{"formula": "Sr0.5Pb0.5SnO3/KNbO3 on Sr0.5Pb0.5HfO3(001)", "xc": "a dielectric-dependent hybrid+SOC", "remark": "this method failed a lab check: barrier for electrons", "conduction band offset Ec(KNbO₃) − Ec(Sr₀.₅Pb₀.₅SnO₃) [eV]": -0.639}
{"formula": "tungsten trioxide (001) covered by YAg (110)", "xc": "r²SCAN+rVV10", "shortest interatomic distance across the interface [angstrom]": 2.15, "interface dipole barrier [eV]": -2.64}
{"formula": "2D heterostructure WTeS/MoSeTe", "xc": "r²SCAN+rVV10 with HSE06 band edges", "remark": "this method failed a lab check: barrier for holes", "valence band offset Ev(MoSeTe) − Ev(WTeS) [eV]": 0.951}
{"formula": "Ba₄As₂O (001) covered by SrCeN₂ (101̄4)", "xc": "r²SCAN+rVV10", "W_sep [J/m2]": 0.58, "shortest interatomic distance across the interface [angstrom]": 2.70, "interface dipole barrier [eV]": -0.39}
{"formula": "tantalum hemicarbide (0001)/beryllium oxide (0001)A", "xc": "r²SCAN+rVV10 with HSE06 band edges", "remark": "this method failed a lab check: a barrier's change between two metals on one substrate", "n-type Schottky barrier height [eV]": 4.17, "p-type Schottky barrier height [eV]": 5.43}
{"formula": "Ba on H-terminated diamond(110)", "xc": "r²SCAN with HSE06 band edges", "remark": "this method failed its lab check", "n-type Schottky barrier height [eV]": 3.41, "p-type Schottky barrier height [eV]": 1.89}
{"formula": "boron arsenate (100) covered by Bi₂Al₄O₉ (100)", "xc": "r²SCAN+rVV10", "W_sep [J/m2]": 0.11, "shortest interatomic distance across the interface [angstrom]": 3.02, "interface dipole barrier [eV]": 0.06}
{"formula": "a-Al₂O₃–crystalline Mo₃TiN₄ interface", "xc": "r2SCAN", "remark": "a learned potential made the glass; this method failed its lab check", "EWF [eV]": 3.671}
{"formula": "tin dioxide (110) covered by Ti₅Si₄ (001)", "xc": "r²SCAN+rVV10", "shortest interatomic distance across the interface [angstrom]": 1.85, "interface dipole barrier [eV]": -2.51}
{"formula": "CdZnTe₂ (001) [zincblende (100)] on cubic cadmium selenide (100), fit 3", "xc": "r²SCAN+rVV10 with HSE06 band edges", "remark": "not checked against measurements", "valence band offset Ev(CdZnTe₂) − Ev(CdSe) [eV]": 0.73, "conduction band offset Ec(CdZnTe₂) − Ec(CdSe) [eV]": 0.87}
{"formula": "cobalt disilicide (111) covered by chromium (110)", "xc": "r²SCAN+rVV10", "interfacial distance [angstrom]": 1.97}
{"formula": "Ti-terminated lead titanate (100) covered by nickel (001)", "xc": "r²SCAN+rVV10", "remark": "this method failed a lab check: a work of adhesion's change between two substrates", "W_sep [J/m2]": 2.04, "min(W_sep, 2γ_metal) [J/m2]": 2.04, "θc [deg]": 107}